{"compound": "KNaSe2", "space_group": "P-421m", "method": "r²SCAN+rVV10", "density [g cm⁻³]": 2.74, "energy of cohesion [eV per atom]": 2.79}
{"compound": "Co5AlSi2", "space_group": "Immm", "method": "GGA-PBEsol", "shear modulus of elasticity [GPa]": 93, "Young's modulus [GPa]": 245}
{"compound": "BeSnP2", "space_group": "I-42d", "system": "(211) surface", "method": "r²SCAN", "remark": "may be polar", "surface energy σ [J/m²]": 1.0}
{"compound": "MgFe4O7", "space_group": "C2/c", "method": "HSE", "calculated smallest valence-to-conduction band separation at the same k-point [eV]": 4.06, "density [g cm⁻³]": 3.89, "energy relative to competing phases [meV atom⁻¹]": 55}
{"compound": "Ca4 O5 Sn1", "space_group": "P2₁/c, no. 14", "method": "r²SCAN", "density [g cm⁻³]": 3.77, "energy relative to competing phases [meV atom⁻¹]": 82, "energy of cohesion [eV per atom]": 5.38}
{"compound": "Mg2V3Mo6N12", "space_group": "P-31m", "system": "(11-22) surface", "method": "GGA-PBEsol", "WF [eV]": 4.5}
{"compound": "B2 Fe2 Mn1", "space_group": "Cmmm, no. 65", "method": "r²SCAN, by a search for non-collinear orders", "net magnetic moment (non-collinear calculation) [μB per formula unit]": 6.94}
{"compound": "LaYGa2O6", "space_group": "P4/mmm", "method": "r²SCAN", "density [g cm⁻³]": 6.82, "energy relative to competing phases [meV atom⁻¹]": 172, "energy of cohesion [eV per atom]": 5.91}